Calculations on H2 I4 La1 Sc1 (C2/m) with DFT (LDA) (remark: doubtful: it includes the strain energy of another functional's geometry) yield a mixing energy relative to LaHI2 and ScHI2 in the P63/mmc structure of 35.32 meV atom⁻¹.